Calculated properties

LDA predicts that P substituting for S (site 3 of 3) in In2Sb2S3Te3 (space group R3m) (1 in 12) has a computed E_LUMO − E_HOMO of 0.000 eV.